V4ZrHf [Cm, #8] by r2SCAN → density of states within about 0.4 eV of the Fermi energy 1.609 states/eV per atom
NpB2 (neptunium diboride) [P6/mmm, #191] by AM05 → density of states within about 0.4 eV of the Fermi energy 1.067 states/eV per atom, largest local magnetic moment (spin contribution) 1.458 μB
CuAu2 [Cmmm, #65] by r2SCAN → density of states within about 0.4 eV of the Fermi energy 0.269 states/eV per atom, energy relative to the ordered I4/mmm structure 22.75 meV atom⁻¹
Pd6TiHf [P4/mmm, #123] by HSE06 (remark: doubtful: the average over energy may be far from the value at the Fermi level itself, and can even change the other way) → density of states within about 0.4 eV of the Fermi energy 0.420 states/eV per atom